When the reaction Ru(EtCp)2 → C14H17Ru* + H* (by C-H scission; Ru(EtCp)2 = bis(ethylcyclopentadienyl)ruthenium) at a full inhibitor layer of acetic acid (bound by AcOH + OH* → C2H3O2* + H2O; 5.6 per nm²) on Cu2O(100) with 5.6 bridging OH per nm² (a model of copper's native oxide) (1.43 nm² cell, gas at 10 Pa) is calculated with transition-state theory on HSE06-D3(BJ)//r2SCAN+rVV10 (remark: not checked against measurements; a higher saddle may lie on the way; other bonds change too; with estimated vibrations), the activation energy of the reaction from the adsorbed state, from the local Arrhenius slope at 250 °C is 3.65 eV, the log10 of the rate constant from the adsorbed state in s⁻¹ at 250 °C is -21.1 and the log10(forward TOF / s⁻¹) at 250 °C, without the back reaction is -30.0.
When a Ga atom (bonded to 4 O; 3.89 Å from the defect) at an O vacancy holding one H (charge +1; as H on metal; the missing O was bonded to 1 Ga and 2 Zn; nearest metals Ga at 1.6 Å, Zn at 2.0 Å, Zn at 2.1 Å, Zn at 3.4 Å and Ga at 3.6 Å) in amorphous InGaZnO4 with a low mass density of 5.24 g cm⁻³ is calculated with LAK on r2SCAN geometries (remark: such values missed their lab check; a learned potential made the glass), the ⁷¹Ga quadrupole coupling C_Q (eQV_zz/h) is 12.3 MHz.
We ran transition-state theory with Eckart tunneling on ωB97M-V//ωB97X-D3(BJ) on the gas-phase reaction C6H5NH2 + Si(NH2)(OSiH3)3 → NH3 + Si(OSiH3)3(NHC6H5) (second reactant: a molecular model of an amino group on oxide; surface modeled: silicon oxynitride) (remark: not checked against measurements) and found that its log10 of the per-collision reaction probability at 100 °C in the high-pressure limit is -23.8, its log10 of the per-collision reaction probability at 200 °C in the high-pressure limit is -20.7, its log10 of the per-collision reaction probability at 300 °C in the high-pressure limit is -18.7 and its log10 of the per-collision reaction probability at 400 °C in the high-pressure limit is -17.1.
When the gas-phase dissociation SiMe(NHMe) → Si(NHMe) + CH3 is calculated with PBE0-D3(BJ)//ωB97X-D3(BJ) (remark: not checked against measurements), the 0 K bond dissociation energy is 3.02 eV.
We ran B2GP-PLYP-D3(BJ)//ωB97X-D3(BJ) on the process VCl(g) + e⁻ → V⁺(g) + Cl(g) + 2e⁻ (remark: not checked against measurements) and found that its thermochemical onset at 0 K is 10.86 eV.
When a short-circuited Ag(001)/KNbO3(001)/Ag(001) capacitor with a tetragonal P4mm film (17 cation planes thick, ending in KO, fcc Ag strained to fit the film, abrupt single-domain model) is calculated with TASK on r2SCAN+rVV10 geometries (remark: the same calculation in HSE06 missed its lab check; sensitive to the k-mesh; carriers spilled into the film in r2SCAN+rVV10, so barriers and fields reflect a pinned band edge, not the interface), the n-type Schottky barrier with polarisation pointing away from the interface is 2.53 eV, the electron Schottky barrier height with polarization pointing toward the interface is 1.43 eV, the hole Schottky barrier height with polarization pointing away from the interface is -0.10 eV and the depth of the valence-band maximum below the electrode Fermi level (P toward the interface) is 1.00 eV.
We ran PBEsol ΔSCF on r2SCAN geometries on a Ti atom (bonded to 1 H at 1.92 Å and 5 N at 1.99 to 2.16 Å; bonded to the added H; 2.1 Å into the electrode from the electrode's outer plane) at interstitial H (2.7 Å into the electrode from the electrode's outer plane) in a stack of metal-insulator-metal stack of monoclinic (010) HfO2 with (001) TiN electrodes and an additional oxygen dose of 3.7 × 10¹⁴ atoms/cm² (remark: atoms' shifts narrowly missed their lab check; one small model of the interface) and found that its Ti 2p3/2 core-electron binding energy (CEBE) from the Fermi level, with one-line calibration to experiment is 455.31 eV, its Ti 2p core-electron binding energy (CEBE) minus its mean inside the electrode without the defect is -0.12 eV, its Ti 2p ΔBE (initial-state part, ref. mean BE inside the electrode without the defect) is -0.11 eV and its ΔEB(Ti 2p), final-state component, with zero at the mean line inside the electrode of the defect-free stack is -0.01 eV.
When a Zn atom (bonded to 4 O; 3.14 Å from the defect) at interstitial H (charge -1; as a hydroxyl; nearest metals In at 2.6 Å, Zn at 2.6 Å, In at 2.6 Å, In at 2.6 Å and Zn at 2.7 Å) in amorphous multicomponent oxide with In, Ga and Zn cations in a mole ratio of 2:1:1 is calculated with r2SCAN (remark: not checked against measurements; a learned potential made the glass; it may ionize in a larger cell; metals trap two of the electrons, and in HSE06 such forms are almost never as stable as charge +1; without the cell's charged background, about 0.2 eV higher per unit of positive charge; with the core hole its sign may differ), the ΔEB(Zn 1s, initial state) with respect to the pristine-film Zn average is 0.26 eV and the Zn 1s binding energy shift in the initial-state approximation, relative to the same atom without the defect is 0.10 eV.
We ran HSE06 on r2SCAN geometries on Sn substituting for Ga at an IDB*-type inversion domain boundary on (10-10) in GaN (space group P6_3mc) (defect charge of +1) (remark: not checked against measurements) and found that its E_seg at the site nearest the fault plane, negative for binding is 0.085 eV and its ΔE_seg (most favorable site near the fault, negative = segregation favored) is -0.013 eV.
We ran ωB97M-V/SMD//B3LYP-D4 on the aqueous reaction with reactants CH3C(O)OOH and SiH2F2 and products CH3COOH and SiHF2(OH) (purely implicit solvation in pure water, undissociated molecules at 1 M) (remark: checked against only a few measurements) and found that its change in Gibbs energy on reaction at 25 °C is -457.2 kJ mol⁻¹ and its ΔE_elec of reaction is -464.9 kJ mol⁻¹.
We ran PBEsol ΔSCF on r2SCAN+rVV10 geometries on a Hf atom (in C12H33HfN4; bonded to 4 N, and to 2 O of the surface) of reacted Hf(NEtMe)4 (turned into C12H33HfN4 (with H from the slab, on O and Zr)) on hydroxylated monoclinic ZrO2(-111) surface (4.5 bridging OH/nm²) (areal coverage of 0.75 per square nanometer) (remark: not checked against measurements; other products may be lower; less sure for a transition metal in a compound) and found that its Hf 4f7/2 binding energy shift relative to Hf bonded to 4 N in gas-phase Hf(NEtMe)4 is 0.49 eV.
We ran PBEsol on Ru (space group P63/mmc) (under a constant hydrostatic pressure of 4 GPa, in tension along [2-1-10], other stresses relaxed, stress and strain counted from the hydrostatic state) and found that its tensile stress (true) at 13.8% extension is 33.1 GPa and its tensile stress (true) at 15% extension is 31.2 GPa.